Computed values

Within MS2, monoclinic ordered Mg₀.₅Cd₀.₅WO₄ (P2, #3) (remark: doubtful) is found to have a hole mass (harmonic mean over directions) of 2.403 m_e.
Within GGA-PBE, orthorhombic ordered LiCl₀.₇₅Br₀.₂₅ (Cmmm, #65) is found to have a hole mass (harmonic mean over directions) of 0.905 m_e, a shear modulus (Hill average) of 19.18 GPa and a Young's modulus (Hill average) of 47.84 GPa.
Within GGA-PBE, Na2H4NiSe2O10 (P-1) (-2% biaxial strain in the (100) plane) (remark: doubtful: the differences between the cells may be largely numerical noise or rounding) is found to have a hole mass (harmonic mean over directions) of 7.569 m_e.
Within GGA-PBEsol, cubic Sr₂SnZrO₆ (strontium tin zirconium oxide) (Fm3̄m, #225) (remark: doubtful) is found to have a hole mass (harmonic mean over directions) of 1.206 m_e.